Computed values

HfTiSnO₆ [P312], at 1.5 GPa
functional: PBEsol
remark: without LO-TO splitting
top optical phonon: 717 cm-1

CsGeSbI6 [P312]
functional: SevenNet-0 (machine-learned potential)
remark: without LO-TO splitting
top optical phonon: 135 cm-1